Formula; Symmetry; System; Method; Volume [Å3/atom]
Sc4Au3In; R-3m; external pressure of 1.5 GPa; r²SCAN; 20